Calculated properties

Crystal; Space group; System; Functional; Remark; Result
InN; -; silver-for-indium substitution (Ag_In), on 1 of 18 sublattice sites; r2SCAN+rVV10; -; "net spin moment of the cell 2.074 μB; largest spin moment on one atom 0.385 μB"
rhombohedral Al3InP3Sb; No. 160; neutral vacant aluminum site (Va_Al) (next to 1 P and 3 Sb), 32-atom simulation cell; vdW-DF2; doubtful; net spin moment of the cell 1.021 μB
cubic NiRh3; No. 221; silver-for-nickel substitution (Ag_Ni), on 1 of 8 sublattice sites; HSE06; doubtful; net spin moment of the cell 28.89 μB
monoclinic CaO6V2; No. 12; tin-for-vanadium substitution (Sn_V), on 1 of 6 sublattice sites; r2SCAN; -; "net spin moment of the cell 1 μB; largest spin moment on one atom 0.843 μB"